DFT results

When PdKCl₃ (space group C2/m, #12) is calculated with r2SCAN+rVV10, the cell volume per atom is 28.7 Å3/atom.